At the PBEsol ΔSCF on r2SCAN+rVV10 geometries level, a C atom (in a molecule with no bond to the surface; bonded to 2 H and 2 C; one of 2 alike) of intact adsorbed (1,3-cyclohexadiene)(methylcyclopentadienyl)iridium on silanol-terminated SiO2 (α-cristobalite, (101) face) with 4.9 single ≡Si–OH sites per nm² (adsorbate coverage of 0.61 per nm²) (remark: not checked against measurements) shows a core-level C 1s binding-energy shift (relative to C bonded to 2 H and 2 C in gaseous Ir(MeCp)(chd)) of 0.11 eV.